DFT results

Formula	Space group	Functional	Remark	Result
tetragonal Co2GeS4	I-42m, No. 121	DFT-r2SCAN	doubtful	harmonic mean of the directional hole effective masses 2.509 m0
hexagonal Be3MgO4	P6_3mc, No. 186	mBEEF	-	harmonic mean of the directional hole effective masses 1.482 m0; mixing energy relative to BeO and MgO in the P63mc structure 75.74 meV/atom